[HSE03] PdNiAuIn [Pmmm], -3% biaxial strain in the (001) plane (remark: doubtful): mean Fermi velocity = 6.312 10⁵ m/s
[DFT-HSE06] CaFeOS [Cmc2₁], on the lattice of CaCoOS: net magnetic moment = 0.00 μB per atom
[rVV10] HfSnPtSe₆ [Cm]: lowest optical phonon at the zone centre (negative if imaginary) = 35.76 cm⁻¹
[DFT-PBEsol] Hf₃VN₄ [P6̄m2]: volume = 10.7 Å³ per atom
[EAM (force field)] Ti₄NiCu [P4/mmm] (remark: doubtful: it relaxed to a cell whose proportions differ from the given one's by over 8%): volume = 15.5 Å³ per atom
[DFT-HSE06] Rh₃Hg₂Sb [P3̄m1]: lowest optical phonon at the zone centre (negative if imaginary) = 18.40 cm⁻¹
[MS2] Sc2PbHfO6 [R3]: calculated smallest direct gap = 3.210 eV
[DFT (LDA)] Ti₆Ga₂C [P4/mmm], +2% uniaxial strain along [001]: density of states within about 0.2 eV of the Fermi level = 1.042 states/eV per atom, energy relative to the unstrained cell = 2.473 meV/atom, uniaxial stress, positive in tension = 2.825 GPa
[optB88-vdW] Zr₃PtPd₂Al₃ [P6̄2m]: calculated band gap = 0.00 eV
[DFT-r2SCAN] WTiSi₂ [P2₁/m]: formation energy = -0.39 eV per atom
[r2SCAN+D4] Na₂MgCl₄ [Cmmm] (remark: without LO-TO splitting): highest zone-center phonon frequency = 306 cm⁻¹
[DFT-r2SCAN] Mg₂LiInSe₄ [Cm]: volume = 26.3 Å³ per atom
[r2SCAN+rVV10] TiCrC₂ [R3m]: density of states within about 0.2 eV of the Fermi level = 0.069 states/eV per atom
[PET-MAD-S 1.6 (machine-learned potential)] NbW₃Ti₂C₃ [P3m1]: formation energy = -0.45 eV per atom
[DFT-r2SCAN] Ca₄As₂BrI [R3̄m], +4.5% shear strain between [11-20] and [1-100]: mean distance to the nearest neighbour = 2.974 Å, shortest distance from I to its first shell of neighbours = 3.361 Å, longest distance from I to its first shell of neighbours = 3.437 Å
[DFT-r2SCAN] AgCd₂GaSe₃S [Cm]: hole mass (harmonic mean over directions) = 0.334 m_e, highest zone-centre vibration of the computed cell = 322.4 cm⁻¹, energy of mixing from AgCd2GaS4 and AgCd2GaSe4 in the I-42m structure = 2.685 meV/atom
[r2SCAN+D3(BJ)] SrH2Se2 [C2/m]: density = 3.364 g/cm³, mean distance to the nearest neighbour = 1.793 Å, mean distance from Se to its nearest neighbour = 1.461 Å
[r2SCAN+SOC] Ti₄W [R3̄m]: volume = 16.7 Å³ per atom
[DFT-PBEsol] TiMnRhSi [F4̄3m]: mean electron effective mass = 0.54 electron masses
[DFT-HSE06] chalcopyrite CdGeP2 [I-42d], -3% biaxial strain in the (110) plane: lattice constant a = 5.744 Å, lattice constant c = 10.52 Å, density = 4.736 g/cm³, mean distance to the nearest neighbour = 2.354 Å, shortest distance from Ge to its first shell of neighbours = 2.299 Å, longest distance from Ge to its first shell of neighbours = 2.320 Å [measured: unstrained CdGeP2 (chalcopyrite, I-42d): a = 5.738, c = 10.765 Å (single crystal, X-ray diffraction), density 4.62 g/cm³ (from lattice constants)]
[optB88-vdW] In4Se5S [Cm]: hole mass (harmonic mean over directions) = 0.630 m_e
[DFT-PBEsol] LaHfC [Pmmn]: formation energy = -0.43 eV per atom
[HSEsol] In₂Al₃As₂Sb₃ [R3m]: calculated smallest direct gap = 0.321 eV
[DFT-PBEsol] wurtzite GaP [P63mc] (remark: doubtful): static dielectric constant = 12.3 [measured: GaP (cubic, F-43m): static permittivity 11.1]